LDA gives tetragonal ordered BeS0.8Te0.2 [I-4m2, no. 119] a static k value of 7.7.

GGA-PBEsol predicts that rhombohedral ordered IrBiSe0.75S0.25 [R3, no. 146] (remark: doubtful) has a static k value of 32.9.